Simulation summary

| compound | case | theory | remark | result |
|---|---|---|---|---|
| the gas-phase ligand exchange SnH2(CH3)2 + SiH4 → SnH3(CH3) + SiH3CH3 | - | ωB97M-V//ωB97X-D3(BJ) | not checked against measurements | ΔH_rxn at 298 K -18.6 kJ/mol; ΔG of reaction at 100 °C and 1 bar -20.6 kJ/mol; ΔG of reaction at 200 °C and 1 bar -21.5 kJ/mol; ΔG of reaction at 300 °C and 1 bar -22.4 kJ/mol; ΔG of reaction at 400 °C and 1 bar -23.4 kJ/mol |
| gas-phase protolysis RhCp(CO)2 + CH3CH2OH → Rh(CH3CH2O)(CO)2 + CpH | - | PBE0-D3(BJ)//ωB97X-D3(BJ) | the same calculation in ωB97M-V missed its lab check on transition metals' reaction enthalpies | ΔH_rxn at 298 K 149.1 kJ/mol |
| reaction of SiBr3I with HI to form SiBr2I2 and HBr in the gas phase | - | PBE0-D3(BJ)//ωB97X-D3(BJ) | - | ΔH_rxn at 298 K 7.6 kJ/mol |
| gas-phase ligand exchange WOF4 + Al(N(CH3)2)3 → WO(N(CH3)2)F3 + Al(N(CH3)2)2F | - | PW6B95-D3(BJ)//ωB97X-D3(BJ) | not checked against measurements | ΔH_rxn at 298 K -82.6 kJ/mol |
| reaction of Ti(CH3)Cl3 with H2O2 to form Ti(OOH)Cl3 and CH4 in the gas phase | - | ωB97M-V//ωB97X-D3(BJ) | this method missed its lab check on transition metals' reaction enthalpies | ΔH_rxn at 298 K -159.4 kJ/mol; ΔG of reaction at 100 °C and 1 bar -149.6 kJ/mol; ΔG of reaction at 200 °C and 1 bar -146.7 kJ/mol; ΔG of reaction at 300 °C and 1 bar -143.7 kJ/mol; ΔG of reaction at 400 °C and 1 bar -140.6 kJ/mol |
| gas-phase insertion pathway from GaF3 + GeH2 to Ga(GeH2F)F2 | - | CCSD(T)//ωB97X-D3(BJ) | - | ΔH_rxn at 298 K -185.7 kJ/mol |
| gas-phase reaction Mo(CO)5 + Si(OH)(NH2)3 → MoH(OSi(NH2)3)(CO)5 | second reactant: a molecular model of a silanol on nitride; surface modeled: silicon nitride | PW6B95-D3(BJ)//ωB97X-D3(BJ) | not checked against measurements; the path may end in a higher isomer of the product | ΔH_rxn at 298 K 7.1 kJ/mol |
| reaction of MoOCl3 with H2O2 to form MoO(OOH)Cl2 and HCl in the gas phase | - | PBE0-D3(BJ)//ωB97X-D3(BJ) | the same calculation in ωB97M-V missed its lab check on transition metals' reaction enthalpies | ΔH_rxn at 298 K -10.2 kJ/mol |
| the gas-phase ligand exchange ScCl3 + BBr3 → ScBrCl2 + BBr2Cl | - | PW6B95-D3(BJ)//ωB97X-D3(BJ) | not checked against measurements | ΔH_rxn at 298 K -12.2 kJ/mol |
| reaction of HfH2I2 with H2 to form HfH3I and HI in the gas phase | - | r²SCAN-D4//ωB97X-D3(BJ) | the same calculation in ωB97M-V missed its lab check on transition metals' reaction enthalpies | ΔH_rxn at 298 K 197.5 kJ/mol |
| metathesis reaction MoHCl3 + AlH3 → MoH2Cl2 + AlH2Cl in the gas phase | - | PBE0-D3(BJ)//ωB97X-D3(BJ) | not checked against measurements | ΔH_rxn at 298 K -19.0 kJ/mol |
| the gas-phase protolysis WH2Cl4 + H2 → WH3Cl3 + HCl | - | r²SCAN-D4//ωB97X-D3(BJ) | the same calculation in ωB97M-V missed its lab check on transition metals' reaction enthalpies | ΔH_rxn at 298 K 46.0 kJ/mol |